Crystal & Symmetry & System & Method & Remark & Result \\
\hline
diamond cubic Si & Fd-3m & Se on Si's site, net spin 1 μB at charge +1 and 0 μB at charge 0 & r²SCAN & such energies were too low in their lab check & photon energy of vertical emission on electron capture at charge +1, if radiative 0.18 eV; vertical absorption energy for exciting an electron from the defect at charge 0 to the conduction band 0.21 eV; vertical PL energy, valence band hole captured by the defect at q = 0 0.56 eV; Franck-Condon photoionization energy for hole release from charge +1 0.59 eV \\
a shorted capacitor of tetragonal (P4mm) BaTiO3 (001) between V(001) electrodes & - & 16 cation planes thick, ending in TiO2 below and BaO above, bcc V strained to fit the film, abrupt single-domain model, polarized away from the top interface, reached by spontaneous reversal from the opposite polarity & RPBE on r²SCAN+rVV10 geometries & the same calculation in HSE06 missed its lab check; the electrode is strained by up to 5.9%; carriers spilled into the film in r2SCAN+rVV10, so barriers and fields reflect a pinned band edge, not the interface & φBn at the interface where P points from the electrode into the film -0.44 eV; electron injection barrier at the electrode to which the polarization points -0.04 eV; hole barrier height for polarization directed away from the interface 2.35 eV; p-type SBH (polarization into the interface) 1.95 eV \\
Σ5 (310)[001] symmetric tilt GB in CsCl-type NiAl with Si on Al sites & - & 1.29 solute atoms/nm² & r²SCAN & not checked against measurements & segregation energy at the most favorable site relative to the corresponding bulk NiAl site, negative if segregating -0.26 eV \\
gas-phase dissociative ionization e⁻ + Ir(MeCp)(CO)2 → Ir(CO)2⁺ + MeCp + 2 e⁻ & - & - & ωB97M-V//ωB97X-D3(BJ) & not checked against measurements; a ground state's spin is unsure & 0 K thermochemical threshold energy 12.48 eV \\
interstitial H near the interface of pseudomorphic Si on Si0.75Ge0.25(001) & - & 8.2 Å into Si0.75Ge0.25 from interface 1, Si coordination 2 (charge +1) and 1 (charge -1) & HSE06 & one site in one model; this method missed its lab check & isotropic 29Si hyperfine parameter at the most spin-polarized atom in charge state 0 -119.4 MHz \\
B20 CoSi(001) / 7 atomic planes of N-terminated rock-salt TaN(111) / B20 CoSi(001) junction & - & bottom/middle/top, surface cell ratio 5:12:5, ε_max = 2.7%, in-plane rotation of close-packed rows between adjacent crystals 7° (lower interface), 7° (upper interface) & r²SCAN & an idealized interface; a layer is distorted or partly rebuilt; a lower structure may exist & interlayer spacing at the bottom CoSi/TaN interface 2.10 Å; minimum Si-N distance at the interface between the lower CoSi and the TaN 1.76 Å; minimum Si-Ta distance at the interface between the lower CoSi and the TaN 2.91 Å; minimum Co-N distance at the interface between the lower CoSi and the TaN 1.86 Å; minimum Co-Ta distance at the interface between the lower CoSi and the TaN 2.56 Å \\
β-silicon nitride & - & arsenic-for-silicon substitution, net magnetization 1 μB (q = 0), 0 μB (q = -1), metastable geometry for q = 0 & HSE06 & it has rearranged away from the named sites; one charge is never the lowest (negative U); from an extrapolated curve; such barriers missed their lab check, and real ones can be far lower & classical barrier to hole trapping by the defect in charge state -1, from configuration-coordinate curves 0.24 eV \\
amorphous InGaZnO4 of low density (5.53 g/cm³) & - & O atom (bonded to 1 In and 2 Zn at 1.84 to 2.11 Å), defect-free, quenched sample 3 & r²SCAN with semicore states & such values missed their lab check; a learned potential made the glass & ¹⁷O quadrupole coupling constant (C_Q) 4.27 MHz \\
surface reaction MoCl5_ads → MoCl4_ads + Cl_ads on Mo(110) with 10.7 × 10¹⁴ cm⁻² of preadsorbed NH & - & slab area 1.12 × 10⁻¹⁴ cm² per cell & harmonic transition-state theory on rev-vdW-DF2 & this method missed its lab check on clean surfaces' barriers; the barrier may be too high, as the path starts above the reactants' lowest state; the layer rearranges into a higher form than its reference, and a lower one may exist; may be too fast, as any rise to the separated fragments isn't counted & log10 of the probability of reaction per impinging gas molecule at 300 °C, provided the layer does not block it 0.0 \\
Sn6/Ru(0001) & - & minimum-energy surface-parallel geometry & r²SCAN+rVV10 & - & min. d(Sn–Sn), intracluster 3.04 Å; min. distance to a surface ruthenium atom 2.65 Å; Σq_Bader over the cluster atoms 1.53 e; net spin magnetization of the cluster by Hirshfeld partitioning 0.0 μ_B; E_adh, frozen free-cluster reference (positive = bound) 17.30 eV \\
monoclinic HfO2(-111) hydroxylated to 2.3 bridged and 2.3 terminal OH groups/nm² & - & surface Hf atom (bonded to 6 O, and to F of the adsorbate; 1.6 Å below the adsorbate-free surface's top heavy atom; one of 2 alike) beside intact adsorbed SiF4, coverage 0.76 × 10¹⁴ cm⁻² & PBEsol ΔSCF on r²SCAN+rVV10 geometries & its lab check passed, but had no case like this; less sure for a transition metal in a compound & binding energy offset of the hafnium 4f7/2 photoemission peak from the substrate's own peak 0.31 eV \\
ligand dissociation on Al/Rh-terminated RhAl(110) (*Al(CH3CH(CH2)CH3)(Cp) → *Al(Cp) + *CH3CH(CH2)CH3) & - & - & harmonic transition-state theory on RPBE//rev-vdW-DF2 & - & log10(k1/s⁻¹), forward step, T = 200 °C 5.0; log10(k1/s⁻¹), forward step, T = 300 °C 6.6; log10(k1/s⁻¹), forward step, T = 400 °C 7.7; log10 of the reverse rate constant in s⁻¹ at 300 °C, per site at unit coverages 2.2 \\
an adlayer of CH3CH(CH3)O on Al-terminated γ-TiAl(110) & - & 1.37 nm² cell & rev-vdW-DF2 & not checked against measurements; the surface itself rearranges; may be far too high, as forms that rebuild the surface were set aside & average formation energy per adsorbate at a coverage of 7.3 nm⁻², relative to gas-phase CH4, H2O and H2 1.69 eV \\
Li–Ne pair (neutral atoms, isolated) & - & collision: head-on, energy: CM frame, electronic state: lowest found & scalar-relativistic MP2 & not checked against measurements & turning-point distance for a collision energy of 1000 eV 0.1731 Å; turning-point distance for a collision energy of 3000 eV 0.0871 Å \\
graphite(0001) surface & - & one impact of a neutral 36 eV Ar atom, incidence: normal, aim offset: 0.1 Å from center of widest top-layer gap, impact parameters: 1.32 Å (C, top) and 1.36 Å (C, top), slab: 0 K, depth origin: highest host atom (negative = above) & r²SCAN molecular dynamics & one trajectory, not a mean & instantaneous depth of the bombarding particle 59.1 fs into the trajectory -1.27 Å; instantaneous depth of the bombarding particle 76.5 fs into the trajectory -1.93 Å; instantaneous depth of the bombarding particle 92.1 fs into the trajectory -2.58 Å; instantaneous depth of the bombarding particle 107.7 fs into the trajectory -3.26 Å \\
anatase TiO2 with 1 Mg for Ti and 1 O vacancy in 12 formula units & - & lowest arrangement found, stress-free, space group P1, the ideal anatase cell's axes a ≤ b & LDA & the same calculation in r2SCAN+rVV10 missed its lab check & soft TO mode frequency for E ∥ a 281 cm^-1; soft-mode frequency (E ∥ b) 255 cm^-1; frequency of the c-polarised soft phonon 345 cm^-1; fraction of the a-axis ionic permittivity due to the soft mode 0.20; proportion of the ionic dielectric response along b arising from the soft phonon 0.23; soft-mode share of the c-axis lattice permittivity 0.15 \\
amorphous 3:1:2 indium-gallium-zinc oxide & - & O atom (bonded to 3 In and 1 Zn; 3.48 Å from the defect) at interstitial H (charge +1; as a hydroxyl; nearest metals Zn at 2.5 Å, In at 2.7 Å, Ga at 2.8 Å, Ga at 3.0 Å and In at 3.1 Å) & r²SCAN & such values missed their lab check; a learned potential made the glass; the structure isn't a minimum in HSE06 & ¹⁷O quadrupole coupling constant (C_Q) 1.52 MHz; asymmetry parameter of the nuclear quadrupole interaction 0.59 \\
amorphous In-Ga oxide (In:Ga = 1:2) & - & In atom (bonded to 5 O; to 6 O without the defect; 3.72 Å from the defect) at an O vacancy (charge +2; the missing O was bonded to 4 In; nearest metals In at 2.0 Å, In at 2.2 Å, In at 2.5 Å, Ga at 3.2 Å and In at 3.5 Å) & HSE06 on r²SCAN geometries & such values missed their lab check, which had only other elements; a learned potential made the glass; includes a lasting rearrangement of the glass & QCC C_Q for In-115 -435 MHz \\
niobium phosphide & I4_1md & free-standing (112) slab, 0.44 nm thick,, 4-atomic-layer slab, asymmetrically terminated, topmost layer Nb, 300 K, J ∥ [11-1] & r²SCAN & not checked against measurements & ballistic Landauer conductance per unit width at μ − EF = -0.2 eV 3.17 G₀/nm; ballistic Landauer conductance per unit width at μ − EF = -0.1 eV 0.890 G₀/nm; ballistic Landauer conductance per unit width at μ − EF = +0.1 eV 1.01 G₀/nm; ballistic Landauer conductance per unit width at μ − EF = +0.2 eV 2.15 G₀/nm \\
amorphous 3:2:1 indium-gallium-zinc oxide & - & O atom (bonded to 1 In, 2 Ga and 1 Zn; 2.38 Å from the defect) at an O vacancy holding one H (charge -1; as H on metal; the missing O was bonded to 2 In and 2 Ga; nearest metals Ga at 2.0 Å, In at 2.1 Å, In at 2.2 Å, Ga at 2.2 Å and In at 3.5 Å) & HSE06 on r²SCAN geometries & such values missed their lab check; a learned potential made the glass; metals trap two of the electrons, and in HSE06 such forms are almost never as stable as charge +1; the sign means little, as η is near 1 & ¹⁷O quadrupole coupling constant (C_Q) -2.42 MHz \\
amorphous 1:4:1 indium-gallium-zinc oxide & - & O atom (bonded to 2 Ga and 1 Zn; 3.48 Å from the defect) at interstitial H (charge -1; as a hydroxyl; nearest metals Ga at 2.4 Å, Zn at 2.5 Å, Zn at 2.5 Å, Ga at 2.8 Å and In at 3.0 Å) & LAK on r²SCAN geometries & such values missed their lab check; a learned potential made the glass; it may ionize in a larger cell; metals trap two of the electrons, and in HSE06 such forms are almost never as stable as charge +1 & ¹⁷O quadrupole coupling constant (C_Q) 4.68 MHz \\
Lu-doped wurtzite AlN with Lu on 8.33% of cation sites & - & single-domain (0001) epitaxial film, +2% biaxial strain, alloy modeled by one Al44Lu4N48 SQS & r²SCAN+rVV10 & not checked against measurements & piezoelectric constant e33 2.15 C m⁻²; piezoelectric constant e31 -0.55 C m⁻²; piezoelectric constant e15 -0.17 C m⁻²; e31,eff of a substrate-clamped thin film -1.42 C m⁻² \\
*ScHBr2 → *ScBr2 + *H on the Al/Sc-terminated Al3Sc(111) facet & - & - & optB88-vdW//rev-vdW-DF2 & the same calculation in rev-vdW-DF2 missed its lab check & activation barrier relative to the adsorbed reactant 0.21 eV \\
V_O near the orthorhombic Hf0.5Zr0.5O2(100)/amorphous SiO2 interface & - & 3.0 Å deep in the a-SiO2 layer measured from interface 1, bonded to 2 Si & HSE06 & one site in one model; a metastable level; this method missed its lab check & Fermi energy, from the orthorhombic Hf0.5Zr0.5O2 VBM, at which charge states +2 and +1 are equally stable 2.83 eV; transition level below conduction band of orthorhombic Hf0.5Zr0.5O2 (+2/+1) 2.74 eV; (+2/+1) charge transition level above the VBM of amorphous SiO2 3.32 eV; conduction band minimum of amorphous SiO2 minus the (+2/+1) charge transition level 4.15 eV; Fermi energy, from the orthorhombic Hf0.5Zr0.5O2 VBM, at which charge states +1 and 0 are equally stable 1.89 eV; transition level below conduction band of orthorhombic Hf0.5Zr0.5O2 (+1/0) 3.68 eV \\